## dried amorphous SiO2, with strained, exposed Si and 1.4 free OH per nm², reaction O-H* + WF6 → O-WF5* + HF (first ligand exchange), 1.45 nm² cell
r²SCAN+rVV10 results
remark: one patch of a glass that a learned potential made
E_HOMO − E_vac of the slab before the reaction step: -8.01 eV
lowest unoccupied energy level of the starting slab with respect to vacuum: -2.22 eV
outward dipole change Δμ per cell (TS − initial surface): -0.04 e Å